Computed values

[an optimally tuned hybrid (PBE-based)] AgAl3As2Se2 [No. 115]: tuned amount of Fock exchange in the short range = 36.0 %, quadratic spread of the Wannier function used to tune the functional = 2.35 Å²
[an optimally tuned hybrid (PBE-based)] Ag2BGaSe4 [No. 82]: tuned amount of Fock exchange in the short range = 30.2 %, quadratic spread of the Wannier function used to tune the functional = 2.41 Å²
[an optimally tuned hybrid (PBE-based)] RbSbF6 (rubidium hexafluoroantimonate) [No. 148]: tuned amount of Fock exchange in the short range = 41.8 %, quadratic spread of the Wannier function used to tune the functional = 0.99 Å²
[an optimally tuned hybrid (PBE-based)] Cd2Nb2O7 (cadmium pyroniobate) [No. 227]: tuned amount of Fock exchange in the short range = 22.3 %, quadratic spread of the Wannier function used to tune the functional = 1.22 Å²
[an optimally tuned hybrid (PBE-based)] HgMgP4Sn2 [No. 82]: tuned amount of Fock exchange in the short range = 20.8 %, quadratic spread of the Wannier function used to tune the functional = 3.12 Å²
[an optimally tuned hybrid (PBE-based)] O4Sc2Zn spinel: tuned amount of Fock exchange in the short range = 26.9 %, quadratic spread of the Wannier function used to tune the functional = 1.09 Å²
[an optimally tuned hybrid (PBE-based)] GeO5Sc2 [No. 15]: tuned amount of Fock exchange in the short range = 29.9 %, quadratic spread of the Wannier function used to tune the functional = 0.95 Å²
[an optimally tuned hybrid (PBE-based)] BBaF5 [No. 31]: tuned amount of Fock exchange in the short range = 42.1 %, quadratic spread of the Wannier function used to tune the functional = 0.97 Å²